Q: What does a mean-field microkinetic model on optB88-vdW//rev-vdW-DF2 (worse than guessing on published processes) give for thermal atomic layer deposition of Ru on Ru(0001) from Ru(CO)5 and CH3CH2OH, with Ru(CO)5 dosed first (doses: 10 Pa for 2 s then 100 Pa for 10 s, with 5 s purges) (remark: this model missed its lab check; the model has no sink for the precursor's carbon, so any that stays limits growth; unlimited, CVD-like growth from an endless supply of gas, with solid C favoured)?
A: The net Ru gain per ALD cycle at a substrate temperature of 100 °C is 5.4 atoms/nm², the net Ru gain per ALD cycle at a substrate temperature of 300 °C is 52000 atoms/nm² and the net Ru gain per ALD cycle at a substrate temperature of 400 °C is 19000 atoms/nm².